Formula & Space group & Case & Functional & Remark & Highest optical phonon frequency at Γ [cm⁻¹] \\
\hline
rocksalt hafnium nitride & - & - & PET-OMat-S (machine-learned potential) & without LO-TO splitting & 475 \\
GeSi$_7$ & Pm & [001] axis strained uniaxially by +1.2% & Tersoff (force field) & without LO-TO splitting & 527 \\
TiSiC$_2$ & P6$_3$mc & - & LDA & without LO-TO splitting & 814 \\
Cd$_2$SSe & P-4m2 & [100]–[001] shear strain: +1.2% & PBEsol & without LO-TO splitting & 252 \\